Calculations on the (100) surface of CaAl2Se4 (I422) (14.9 Å film) with HISS yield a calculated energy band gap of 4.1 eV.
Calculations on the (11-20) surface plane of As4Ga4InN (R3m) (3.9-Å-thick slab) with LDA yield an electron affinity χ of 3.6 eV.
With HISS, we obtain for the (11-20) surface plane of BInP2 (R3m) (3.6-Å-thick slab) (remark: doubtful: this k-mesh is coarse for a metal) a valence band maximum below the vacuum level of 5.9 eV.
Calculations on Ge2SnZr5 (Fmmm) with PBEsol yield a DOS within ~0.4 eV of EF of 0.944 states/eV per atom.
Calculations on the (010) surface plane of Co5MoTi6 (Cmmm) (6.3-Å-thick slab) with HSE06 yield a calculated energy band gap of 0.0 eV.
With HISS+SOC, we obtain for the (110) surface of InGaNAs (Pmc21) (16.4 Å film) an electron affinity χ of 4.4 eV.
Calculations on K2MnI6 (Fm-3m) with PBEsol yield a calculated energy band gap of 0.0 eV.
With LDA, we obtain for a neutral interstitial He atom (He_i) in Cl6NbRb2 (Fm-3m) (36-atom host supercell, chemical potentials taken from the elemental phases) (remark: doubtful: it includes the strain energy of another functional's geometry) a formation energy of 0.1 eV.
With LDA, we obtain for Cr2Ta2C3 (C2/m) (remark: doubtful: it includes the strain energy of another functional's geometry) a formation energy from the elements of -0.5 eV atom⁻¹.
Calculations on a neutral missing As atom (v_As) in Ag3As2CsRb2 (R-3m) (32 atoms/cell) with r2SCAN yield a calculated E_gap (HOMO-LUMO) of 0.000 eV.
Calculations on CrNi5 (Amm2) with MACE-MPA-0 (machine-learned potential) yield a compression modulus of 202 GPa.
Calculations on a (010) slab of TlF (thallium fluoride) (thickness: approx. 9 Å) with HSEsol yield a valence band maximum below the vacuum level of 6.0 eV.
With HSE06, we obtain for K3Rb5Se8Th2 (P1) a cell volume per atom of 40 A^3/atom.
With r²SCAN+SOC, we obtain for the (100) surface plane of HgSeTeZn (Pmn21) (8.5-Å-thick slab) a surface energy per unit area of 0.2 J/m2.
Calculations on Nb substituting for Sn in BaB2SnO6 (R-3) (1 in 4) with HSE06 (remark: doubtful: it includes the strain energy of another functional's geometry) yield a substitution energy E_sub of -2.6 eV.
Calculations on an Au atom occupying a Zn lattice site (Au_Zn) in BaGe3Zn (I4mm) (1/5 substitution) with PBEsol yield a DOS within ~0.4 eV of EF of 0.318 states/eV per atom.
Calculations on Ti4Co3IrAs4 (P-43m) with r2SCAN yield a conduction-band effective mass of 2.05 m₀.
Calculations on AsFe2Ni (I4/mmm) with PBEsol (remark: without LO-TO splitting) yield a top zone-centre optical mode of 282 cm-1.
Calculations on a Rh atom occupying a Lu lattice site (Rh_Lu) in LuVO4 (lutetium orthovanadate) (C2/c) (1/4 substitution) with r2SCAN yield a net spin magnetic moment per cell of 4 Bohr magnetons and a largest local spin magnetic moment μ_spin of 2.663 Bohr magnetons.
Calculations on N6PSbZn4 (Cm) with r2SCAN (remark: doubtful: it includes the strain energy of another functional's geometry) yield a formation energy from the elements of -0.2 eV atom⁻¹.
With optPBE-vdW, we obtain for HLuOSe (P21/m) a calculated energy band gap of 2.2 eV.
With PBEsol, we obtain for the (11-20) surface of V4InGaC2 (P-6m2) (4.4 Å film) a work function Φ of 4.2 eV.
Calculations on a C atom occupying a N lattice site (C_N) in AlNOZn (Pca21) (1/8 substitution) with PBEsol (remark: doubtful) yield a calculated largest energy gap near the Fermi level of 1.394 eV.
With SevenNet-0 (machine-learned potential), we obtain for V3Cr3Pd2 (R32) a cell volume per atom of 13 A^3/atom.